crystal & space group & functional & formation enthalpy [eV atom⁻¹] \\
\hline
Ba-Cu-Ag compound BaCuAg & I$\bar{4}$m2 & r2SCAN & -0.1 \\